Computed values

methylated amorphous SiO<sub>2</sub> as a model for SiOCH, with 2.8 Si–CH<sub>3</sub> nm⁻² and 1.4 OH nm⁻², reaction O-H* + TaCl5 → O-TaCl4* + HCl, surface cell area 1.45 nm²; HSE06-D3(BJ)//r2SCAN+rVV10 (remark: r2SCAN+rVV10 missed its lab check on barriers; one patch of a glass that a learned potential made; the slab may have a lower form); transition-state energy relative to the adsorbed state 0.65 eV; transition-state energy referenced to the reactants at infinite separation -0.43 eV